First-principles data

Compound; Theory; Remark; std. dev. of the charge-state transition level ε(+1/-1) over sites [eV]
substitutional F at the O site in a-InGaZnO with In:Ga:Zn = 1:4:1; hybrid DFT (HSE06); "a learned potential made the glass; not checked against measurements; some of its traps are shallow in r2SCAN, and may ionise in a larger cell"; 0.22